DFT results

Task: estimate the r2SCAN result for Pd dissolved in tungsten monocarbide in P$\bar{6}$m2, No. 187 (chemical potentials bounded by the elemental phases or spontaneous vacancy formation, competing compounds not considered) (remark: this method missed its lab check).
Answer: activation energy for W-vacancy-mediated diffusion at equilibrium under W-rich conditions, referenced to the most stable site 9.50 eV and activation energy for W-vacancy-mediated diffusion at equilibrium under C-rich conditions, referenced to the most stable site 9.04 eV

Task: estimate the optB86b-vdW on r2SCAN geometries result for dissolved Cr in W2C in P-31m (rich limits set by the pure elements or spontaneous vacancies, ignoring other compounds) (remark: the same calculation in r2SCAN missed its lab check).
Answer: activation energy for W-vacancy-mediated diffusion at equilibrium under W-rich conditions, referenced to the most stable site 3.99 eV and activation energy for W-vacancy-mediated diffusion at equilibrium under C-rich conditions, referenced to the most stable site 3.91 eV